First-principles data

| crystal | symmetry | method | result |
|---|---|---|---|
| KTmSe₂ | #166 | r2SCAN+rVV10 | average Bader charge of K 0.79 e; average Bader charge of Tm 1.92 e; average Bader charge of Se -1.36 e |
| C₃₂H₂₈Br₂CuN₄ | #2 | r2SCAN+rVV10 | copper site moment 0.55 μ_B; bromine site moment 0.11 μ_B |
| SrEuVO₂Br₂ | #107 | r2SCAN+U | nearest-neighbour V–O distance 2.08 Å; nearest-neighbour Eu–O distance 2.60 Å; nearest-neighbour Sr–O distance 2.62 Å; nearest-neighbour V–Br distance 2.77 Å |
| LaInGa | #156 | r2SCAN meta-GGA | electron occupation of the 5d subshell per lanthanum atom 2.0; DOS-weighted average of E − EF over occupied La 5d states -1.68 eV; electron occupation of the 4f subshell per lanthanum atom 0.1; DOS-weighted average of E − EF over occupied La 4f states -1.30 eV; electron occupation of the 5s subshell per indium atom 1.0; DOS-weighted average of E − EF over occupied In 5s states -5.98 eV |